Simulation summary

With rev-vdW-DF2 on r2SCAN+rVV10 geometries, we obtain for the reaction Si-O + HBr → Si-Br + H-O of one molecule with one Si-O bond in amorphous SiOₓ with x = 1.75 (modelled as Si40O70) (at one 1.62 Å bond picked as typical, with the attacked Si bonded to 4 O, and the leaving O to 2 Si at an angle of 127° to the bond) (remark: barely checked against measurements; the glass is a bond-switching model; probably about 0.2 eV too low, to judge by coupled cluster on molecules; the attacked bond doesn't fully break) a TS energy (relative to the isolated molecule and bare glass) of 1.63 eV and an activation energy relative to the molecule's lowest-energy state next to the bond of 1.67 eV. With r2SCAN+rVV10, we obtain for the ligand transfer F* + AlCl(CH3)2 → CH3* + AlFCl(CH3), which hands CH3 to a top Ga atom (originally bonded to 3 N and 3 F) on GaN(0001), with three F for every four top Ga atoms (1.40 nm² cell) (remark: this method missed its lab check on barriers; a barrierless path may exist; a bond has opened before the start, over an unknown barrier; the polar slab has an unscreened field) an ETS − E_separated reactants of -2.95 eV and a reverse reaction barrier with the products still adsorbed of 1.52 eV. Calculations on the reaction Si-O + HBr → Si-Br + H-O of one molecule with one Si-O bond in ordinary-density a-SiO2 constructed with a bond-switching algorithm (lowest obtained in a survey of bonds of the same type) with r2SCAN on r2SCAN+rVV10 geometries (remark: barely checked against measurements; the glass is a bond-switching model; probably about 0.2 eV too low, to judge by coupled cluster on molecules; the attacked bond doesn't fully break) yield a TS energy (relative to the isolated molecule and bare glass) of 0.94 eV. With PBE0-D3(BJ) on r2SCAN+rVV10 geometries, we obtain for the reaction Si-C + HBr → Si-Br + H-C of one molecule with one Si-C bond in hydrogenated amorphous silicon carbide (SiC:H) with 42% H (modelled as Si40C44H60) (mean over 3 typical bonds) (remark: barely checked against measurements; the glass is a bond-switching model; probably about 0.2 eV too low, to judge by coupled cluster on molecules; many such bonds gave no path; at some sites a higher saddle may lie on the way) a TS energy (relative to the isolated molecule and bare glass) of 2.33 eV and an activation energy relative to the molecule's lowest-energy state next to the bond of 1.06 eV. With r2SCAN+rVV10, we obtain for the reaction SiH2(g) + NH2* → NH(SiH3)* (insertion in a surface bond) at a surface In atom on H-precovered InN(0001), reaction site excepted (three-quarters of the surface atoms H-terminated, an adjacent In among them, A = 1.30 nm² per cell) (remark: not checked against measurements; a higher saddle may lie on the way; a structure isn't fully relaxed; the surface rearranged as it relaxed) an ETS − E(separated reactants) of -0.49 eV. With rev-vdW-DF2 on r2SCAN+rVV10 geometries, we obtain for the reaction Al-O + H2 → Al-H + H-O of one molecule with one Al-O bond in vitreous HfAl2O5 (at a single typical bond 1.79 Å long, where the attacked aluminum has 4 Al–O bonds and the leaving oxygen has 2 O–Al and 2 O–Hf bonds, the reacting one at 107°, 109° and 110° to the others) (remark: barely checked against measurements; a learned potential made the glass; other bonds change too; probably about 0.2 eV too low, to judge by coupled cluster on molecules; the search is unsure in glasses with a metal; the attacked bond doesn't fully break) a TS energy (relative to the isolated molecule and bare glass) of 2.69 eV and an activation energy relative to the molecule's lowest-energy state next to the bond of 1.02 eV. Calculations on the reaction Si-N + HCl → Si-Cl + H-N of one molecule with one Si-N bond in amorphous Si4O5N2 (at one 1.62 Å bond picked for a low transition state, with the attacked Si bonded to 4 N, and the leaving N to 2 Si at an angle of 142° to the bond) with r2SCAN+rVV10 (remark: barely checked against measurements; a learned potential made the glass; probably about 0.2 eV too low, to judge by coupled cluster on molecules; the attacked bond doesn't fully break) yield a TS energy (relative to the isolated molecule and bare glass) of -0.41 eV. Calculations on the reaction Ca-O + HF → Ca-F + H-O of one molecule with one Ca-O bond in vitreous CaMgSi2O6 (one 2.36-Å bond chosen as typical, the Ca under attack bonded to 6 O, the departing O to 1 Si, 1 Mg and 1 Ca at 104° and 129° to that bond) with PBE0-D3(BJ) on r2SCAN+rVV10 geometries (remark: barely checked against measurements; a learned potential made the glass; other bonds change too; probably about 0.2 eV too low, to judge by coupled cluster on molecules; the search is unsure in glasses with a metal; the attacked bond doesn't fully break) yield a TS energy (relative to the isolated molecule and bare glass) of 0.29 eV and an activation energy relative to the molecule's lowest-energy state next to the bond of 0.82 eV. Calculations on the reaction As-As + HF → As-F + H-As of one molecule with one As-As bond in vitreous As2Se3 (one bond chosen as typical (2.46 Å), attacked As coordinated by 2 Se and 1 As, leaving As by 2 Se and 1 As, angles to the bond 88°, 105°) with r2SCAN+rVV10 (remark: barely checked against measurements; a learned potential made the glass; probably about 0.2 eV too low, to judge by coupled cluster on molecules; the highest of 2 saddles) yield a TS energy (relative to the isolated molecule and bare glass) of 1.51 eV and an activation energy relative to the molecule's lowest-energy state next to the bond of 1.96 eV. With r2SCAN on r2SCAN+rVV10 geometries, we obtain for the reaction Ge-S + H2S → Ge-SH + H-S of one molecule with one Ge-S bond in vitreous GeS2 (breaking one 2.14 Å bond, chosen for its low saddle-point energy, between an attacked Ge with 3 S ligands and a leaving S linking 2 Ge at an angle of 100°) (remark: barely checked against measurements; a learned potential made the glass; probably about 0.2 eV too low, to judge by coupled cluster on molecules; the attacked bond doesn't fully break) a TS energy (relative to the isolated molecule and bare glass) of 0.07 eV and an activation energy relative to the molecule's lowest-energy state next to the bond of 0.88 eV. Calculations on the reaction Zr-O + H2 → Zr-H + H-O of one molecule with one Zr-O bond in amorphous Zr2Al2O7 (at one 2.21 Å bond picked as typical, with the attacked Zr bonded to 7 O, and the leaving O to 2 Al and 1 Zr at angles of 97° and 139° to the bond) with r2SCAN on r2SCAN+rVV10 geometries (remark: barely checked against measurements; a learned potential made the glass; probably about 0.2 eV too low, to judge by coupled cluster on molecules; the search is unsure in glasses with a metal; the attacked bond doesn't fully break; a higher saddle may lie on the way) yield a TS energy (relative to the isolated molecule and bare glass) of 2.52 eV. Calculations on the reaction Si-F + H2S → Si-SH + HF of one molecule with one Si-F bond in fluorosilicate glass (SiOF) with 7% F (modelled as Si36F8O68) (mean over 3 typical bonds) with rev-vdW-DF2 on r2SCAN+rVV10 geometries (remark: barely checked against measurements; the glass is a bond-switching model; probably about 0.2 eV too low, to judge by coupled cluster on molecules) yield a TS energy (relative to the isolated molecule and bare glass) of 1.64 eV and an activation energy relative to the molecule's lowest-energy state next to the bond of 1.65 eV. Calculations on the reaction PH2C(CH3)3(g) → PHC(CH3)3* + H* (dissociative adsorption) at the two atoms of one dimer (bare As and bare As) on clean GaAs(001)-β2(2×4) (the dimer is a top one, 2.55 nm² cell) with RPBE//r2SCAN+rVV10 (remark: r2SCAN+rVV10 missed its lab check on barriers) yield an ETS − E(separated reactants) of 1.21 eV and a reverse barrier height with respect to an intermediate of 0.77 eV. Calculations on the reaction Zn-O + H2S → Zn-SH + H-O of one molecule with one Zn-O bond in vitreous InGaZnO4 (at one 1.97 Å bond picked for a low transition state and for a low product, with the attacked Zn bonded to 4 O, and the leaving O to 2 Zn and 2 In at angles of 84°, 113° and 166° to the bond) with rev-vdW-DF2 on r2SCAN+rVV10 geometries (remark: barely checked against measurements; a learned potential made the glass; other bonds change too; probably about 0.2 eV too low, to judge by coupled cluster on molecules; the search is unsure in glasses with a metal; the attacked bond doesn't fully break) yield a TS energy (relative to the isolated molecule and bare glass) of 1.36 eV. With rev-vdW-DF2 on r2SCAN+rVV10 geometries, we obtain for the reaction Hf-O + H2S → Hf-SH + H-O of one molecule with one Hf-O bond in vitreous HfSiO4 (one scissile bond of 2.09 Å selected for a low-lying transition state, with 6 O around the target Hf and 3 Hf around the leaving O, whose other bonds are at 97° and 151° to it) (remark: barely checked against measurements; a learned potential made the glass; other bonds change too; probably about 0.2 eV too low, to judge by coupled cluster on molecules; the search is unsure in glasses with a metal; the attacked bond doesn't fully break) a TS energy (relative to the isolated molecule and bare glass) of -0.07 eV and an activation energy relative to the molecule's lowest-energy state next to the bond of 0.79 eV. With rev-vdW-DF2 on r2SCAN+rVV10 geometries, we obtain for the reaction Ge-Se + HF → Ge-F + H-Se of one molecule with one Ge-Se bond in vitreous GeSe (one typical bond, r = 2.4 Å, θ(Ge–Se–Ge) = 98°, nearest neighbors of attacked Ge: 4 Se, of leaving Se: 2 Ge) (remark: barely checked against measurements; a learned potential made the glass; probably about 0.2 eV too low, to judge by coupled cluster on molecules; the highest of 2 saddles) a TS energy (relative to the isolated molecule and bare glass) of 1.05 eV and an activation energy relative to the molecule's lowest-energy state next to the bond of 1.17 eV.